WF₆ adsorbed on AlN(101̄0) with one OH on each top Al and one H on each top N, coverage 1.08 per nm², intact; r²SCAN+rVV10 (remark: partly dissociated, with a bond stretched by over 18%; the surface is metastable, as it has a lower form; at best metastable, as a reacted form is lower in r2SCAN+rVV10; a bond of the surface opens); shortest bond from adsorbate W to surface O: 1.81 Å; shortest bond from adsorbate F to surface Al: 1.80 Å; shortest hydrogen bond (O-H···F, from the surface's H to the acceptor): 1.56 Å; largest change in W-F bond length on adsorption: 0.355 Å
W(NtBu)2(NMe2)2 adsorbed on W(110), with half a layer of O in threefold hollows (2×1), coverage 0.59 per nm², intact; rev-vdW-DF2; shortest bond from adsorbate W to surface O: 2.27 Å